| Crystal | Case | Theory | Remark | Shortest bond from adsorbate N to surface Mo [Å] | N-H bond length within the adsorbate [Å] |
|---|---|---|---|---|---|
| NH2 adsorbed on Mo(321) precovered with 3.0 (CH3)3CN per nm² | 1.67 nm² cell | rev-vdW-DF2 | the layer has a lower arrangement that the search missed; the search may have missed a lower arrangement of the layer | 2.14 | 1.02 |